Simulation summary

1. Ti substituting for Cu at the (101)[010] symmetric tilt grain boundary in θ-CuAl2, 1.08 solute atoms per nm²: r²SCAN (remark: a lower structure of the clean boundary exists) shortest titanium-aluminum distance 2.56 angstrom, shortest titanium-copper distance 3.00 angstrom, change in grain boundary normal expansion with respect to the clean boundary 0.15 angstrom